RPBE run on cubic Mo₃Si (trimolybdenum silicide) [Pm3̄n], off-center substitutional N at the Mo site (remark: not checked against measurements) finished: formation energy relative to that of N's most stable site (extreme Mo-rich limit, where a native defect costs no energy) = 0.84 eV, formation energy relative to that of N's most stable site (extreme Si-rich limit, where a native defect costs no energy) = 0.00 eV, formation energy relative to that of N's most stable site (chemical potentials midway between their two extremes) = 0.31 eV
RPBE run on tetragonal Al₃Ru₂ [I4/mmm], off-center substitutional N at the Al site, Wyckoff position 4e (Al) (remark: not checked against measurements) finished: formation energy relative to that of N's most stable site (extreme Ru-rich limit, where a native defect costs no energy) = 0.66 eV, formation energy relative to that of N's most stable site (extreme Al-rich limit, where a native defect costs no energy) = 2.23 eV, formation energy relative to that of N's most stable site (chemical potentials midway between their two extremes) = 1.36 eV